First-principles data

At the r2SCAN level, UCuGe (uranium copper germanide) (P-6m2) shows a N_6d(E_F) of U in states/(eV·U atom) of 0.44, a N_5f(E_F) of U in states/(eV·U atom) of 1.45, a N_3d(E_F) of Cu in states/(eV·Cu atom) of 0.087, a N_4s(E_F) of Ge in states/(eV·Ge atom) of 0.009 and a N_4p(E_F) of Ge in states/(eV·Ge atom) of 0.18.
According to r2SCAN, Ag2AlF6 (P21/c) has a N_4d(E_F) of Ag in states/(eV·Ag atom) of 0.58, a N_3p(E_F) of Al in states/(eV·Al atom) of 0.006 and a N_2p(E_F) of F in states/(eV·F atom) of 0.078.
At the r2SCAN level, intermetallic V2NiPt3 (Cmmm) shows a N_3d(E_F) of V in states/(eV·V atom) of 1.40, a N_3d(E_F) of Ni in states/(eV·Ni atom) of 0.91 and a N_5d(E_F) of Pt in states/(eV·Pt atom) of 0.43.
According to r2SCAN, ordered LaGa1.5Al1.5 (Pm) has a N_5d(E_F) of La in states/(eV·La atom) of 0.43, a N_4f(E_F) of La in states/(eV·La atom) of 0.068, a N_4s(E_F) of Ga in states/(eV·Ga atom) of 0.018, a N_4p(E_F) of Ga in states/(eV·Ga atom) of 0.19 and a N_3p(E_F) of Al in states/(eV·Al atom) of 0.21.
According to r2SCAN, SrPd2Ge (strontium palladium germanide) (Pnma) has a N_4d(E_F) of Sr in states/(eV·Sr atom) of 0.29, a N_4d(E_F) of Pd in states/(eV·Pd atom) of 0.23, a N_4s(E_F) of Ge in states/(eV·Ge atom) of 0.036 and a N_4p(E_F) of Ge in states/(eV·Ge atom) of 0.57.
According to r2SCAN+rVV10, LaPdBi (P63mc) has a N_5d(E_F) of La in states/(eV·La atom) of 0.14, a N_4f(E_F) of La in states/(eV·La atom) of 0.014, a N_4d(E_F) of Pd in states/(eV·Pd atom) of 0.024, a N_6s(E_F) of Bi in states/(eV·Bi atom) of 0.001 and a N_6p(E_F) of Bi in states/(eV·Bi atom) of 0.030.
At the r2SCAN level, Ti6Al2O (Fm-3m) shows a N_3d(E_F) of Ti in states/(eV·Ti atom) of 0.17, a N_3p(E_F) of Al in states/(eV·Al atom) of 0.006 and a N_2p(E_F) of O in states/(eV·O atom) of 0.006.
According to r2SCAN, L12 InMg3 (Pm-3m) has a N_5s(E_F) of In in states/(eV·In atom) of 0.059 and a N_5p(E_F) of In in states/(eV·In atom) of 0.64.
According to r2SCAN, Lu (R-3m) has a N_5d(E_F) of Lu in states/(eV·Lu atom) of 0.60 and a N_4f(E_F) of Lu in states/(eV·Lu atom) of 0.002.
According to r2SCAN+rVV10, CeCsSeF2 (Cmcm) has a N_5d(E_F) of Ce in states/(eV·Ce atom) of 0.027, a N_4f(E_F) of Ce in states/(eV·Ce atom) of 0.91, a N_4p(E_F) of Se in states/(eV·Se atom) of 0.001 and a N_2p(E_F) of F in states/(eV·F atom) of 0.00.
At the r2SCAN level, intermetallic Ta6RhPt5 (Immm) shows a N_5d(E_F) of Ta in states/(eV·Ta atom) of 0.66, a N_4d(E_F) of Rh in states/(eV·Rh atom) of 0.43 and a N_5d(E_F) of Pt in states/(eV·Pt atom) of 0.27.
At the r2SCAN level, Mn3Al9Ge (P63/mmc) shows a N_3d(E_F) of Mn in states/(eV·Mn atom) of 1.03, a N_3p(E_F) of Al in states/(eV·Al atom) of 0.23, a N_4s(E_F) of Ge in states/(eV·Ge atom) of 0.021 and a N_4p(E_F) of Ge in states/(eV·Ge atom) of 0.32.
At the r2SCAN level, Ca2Pd6Sn (C2/m) shows a N_3d(E_F) of Ca in states/(eV·Ca atom) of 0.14, a N_4d(E_F) of Pd in states/(eV·Pd atom) of 0.17, a N_5s(E_F) of Sn in states/(eV·Sn atom) of 0.043 and a N_5p(E_F) of Sn in states/(eV·Sn atom) of 0.35.
According to r2SCAN+rVV10, Ta3CSe3 (R-3) has a N_5d(E_F) of Ta in states/(eV·Ta atom) of 0.57, a N_2p(E_F) of C in states/(eV·C atom) of 0.13 and a N_4p(E_F) of Se in states/(eV·Se atom) of 0.24.
At the r2SCAN level, FeCuSb6 (iron copper antimonide) (C2/m) shows a N_3d(E_F) of Fe in states/(eV·Fe atom) of 0.68, a N_3d(E_F) of Cu in states/(eV·Cu atom) of 0.19, a N_5s(E_F) of Sb in states/(eV·Sb atom) of 0.040 and a N_5p(E_F) of Sb in states/(eV·Sb atom) of 0.25.
At the r2SCAN+rVV10 level, Hg2NbBr5 (mercury niobium bromide) (I4mm) shows a N_5d(E_F) of Hg in states/(eV·Hg atom) of 0.004, a N_4d(E_F) of Nb in states/(eV·Nb atom) of 0.87 and a N_4p(E_F) of Br in states/(eV·Br atom) of 0.091.
According to r2SCAN, La8RuGe2 (lanthanum ruthenium germanide) (C2/m) has a N_5d(E_F) of La in states/(eV·La atom) of 0.90, a N_4f(E_F) of La in states/(eV·La atom) of 0.091, a N_4d(E_F) of Ru in states/(eV·Ru atom) of 0.35, a N_4s(E_F) of Ge in states/(eV·Ge atom) of 0.021 and a N_4p(E_F) of Ge in states/(eV·Ge atom) of 0.24.
At the r2SCAN level, intermetallic Li2Mg6Au (P-3m1) shows a N_5d(E_F) of Au in states/(eV·Au atom) of 0.031.
According to r2SCAN, intermetallic YAu2Ga4 (Pnma) has a N_4d(E_F) of Y in states/(eV·Y atom) of 0.44, a N_5d(E_F) of Au in states/(eV·Au atom) of 0.067, a N_4s(E_F) of Ga in states/(eV·Ga atom) of 0.065 and a N_4p(E_F) of Ga in states/(eV·Ga atom) of 0.19.
According to r2SCAN, intermetallic MoNi5Pt6 (Cmmm) has a N_4d(E_F) of Mo in states/(eV·Mo atom) of 0.70, a N_3d(E_F) of Ni in states/(eV·Ni atom) of 1.29 and a N_5d(E_F) of Pt in states/(eV·Pt atom) of 0.54.
According to r2SCAN, intermetallic Ca3LaIn4 (R-3m) has a N_3d(E_F) of Ca in states/(eV·Ca atom) of 0.36, a N_5d(E_F) of La in states/(eV·La atom) of 0.78, a N_4f(E_F) of La in states/(eV·La atom) of 0.13, a N_5s(E_F) of In in states/(eV·In atom) of 0.039 and a N_5p(E_F) of In in states/(eV·In atom) of 0.50.
According to r2SCAN+rVV10, MnMo6Te6 (C2/m) has a N_3d(E_F) of Mn in states/(eV·Mn atom) of 0.18, a N_4d(E_F) of Mo in states/(eV·Mo atom) of 0.17, a N_5s(E_F) of Te in states/(eV·Te atom) of 0.001 and a N_5p(E_F) of Te in states/(eV·Te atom) of 0.038.
According to r2SCAN, Ti8CoCu3 (P4/mmm) has a N_3d(E_F) of Ti in states/(eV·Ti atom) of 0.50, a N_3d(E_F) of Co in states/(eV·Co atom) of 0.32 and a N_3d(E_F) of Cu in states/(eV·Cu atom) of 0.070.
According to r2SCAN, Y5P4O (I4) has a N_4d(E_F) of Y in states/(eV·Y atom) of 0.30, a N_3p(E_F) of P in states/(eV·P atom) of 0.062 and a N_2p(E_F) of O in states/(eV·O atom) of 0.035.